Calculated properties

At the PBEsol+D3(BJ) level, a neutral O vacancy defect in ZnAl<sub>2</sub>O<sub>4</sub> spinel (Fd-3m) (28-atom cell, from the pure elements) (remark: doubtful: it includes the strain energy of another functional's geometry) shows a defect formation enthalpy ΔH<sub>f</sub> of 6.34 eV.